A surface Hf atom (bonded to 6 O, and to F of the adsorbate; 1.1 Å below the adsorbate-free surface's top heavy atom) beside reacted WF6 (split into F5OW (with O from the slab, on Hf) and F (on Hf)) on HfO2(001) (monoclinic, clean surface) (areal coverage of 0.95 per square nanometer) was studied in r2SCAN+rVV10 (remark: the surface is metastable, as it has a lower form; other products may be lower), where its shortest bond length Hf-O equals 1.99 Å, its longest bond length Hf-O equals 2.53 Å and its bond length Hf-F (to the adsorbate) equals 2.61 Å.